Task: estimate the LAK on r²SCAN geometries result for a Zn atom (bonded to 4 O; 2.66 Å from the defect) at interstitial H (charge +1; as a hydroxyl; nearest metals Ga at 2.4 Å, Ga at 2.6 Å, Zn at 2.7 Å, Zn at 2.9 Å and In at 3.2 Å) in InGaZnO4 (amorphous, low density, 4.75 g/cm³) (remark: such values missed their lab check; a learned potential made the glass).
Answer: quadrupole coupling C_Q of ⁶⁷Zn 32.0 MHz